DFT results

r²SCAN gives AlAuMg [P4/nmm, #129] a ratio of the two largest principal plasma energies (smaller/larger) of 1, a solar absorptance of a flat surface of 25 %, a visible light transmission (VLT) at 10 nm film thickness of 33 %, a plasmonic quality factor −ε_1/ε_2 at 300 nm of 1.26, a reflectance (300 nm) of 67 % and a polarization contrast in reflectance at 300 nm of 1 points.

r²SCAN gives AuAg₄Ca [F4̄3m, #216] a ratio of the two largest principal plasma energies (smaller/larger) of 1, a solar absorptance of a flat surface of 29 %, a visible light transmission (VLT) at 10 nm film thickness of 40 %, a plasmonic quality factor −ε_1/ε_2 at 633 nm of 1.30, a reflectance (633 nm) of 74 % and a polarization contrast in reflectance at 633 nm of 0 points.

r2SCAN+rVV10 predicts that ThTe [Fm3̄m, #225] has a ratio of the two largest principal plasma energies (smaller/larger) of 1, a solar absorptance of a flat surface of 38 %, a visible light transmission (VLT) at 10 nm film thickness of 58 %, a plasmonic quality factor −ε_1/ε_2 at 633 nm of 1.01, a reflectance (633 nm) of 59 % and a polarization contrast in reflectance at 633 nm of 0 points.

r2SCAN+rVV10 gives TaSbN₂ [R3̄m, #166] a ratio of the two largest principal plasma energies (smaller/larger) of 1, a solar absorptance of a flat surface of 44 %, a visible light transmission (VLT) at 10 nm film thickness of 45 %, a plasmonic quality factor −ε_1/ε_2 at 633 nm of 0.28, a reflectance (633 nm) of 54 % and a polarization contrast in reflectance at 633 nm of 30 points.